DFT results

Within RPBE + harmonic transition-state theory on rescaled r2SCAN geometries and vibrations, H diffusing interstitially in Ni3Al (trinickel aluminide) (Pm-3m) (no tunneling, under 1 bar of H2, as if the solution stayed dilute and no compound formed) (remark: not checked against measurements; run without spin, though r2SCAN would give the crystal moments; beyond the dilute limit, so only a formal value) is found to have a log10 permeability in atoms/(m·s) at 100 °C of 8.8 and a log10 permeability in atoms/(m·s) at 400 °C of 13.7.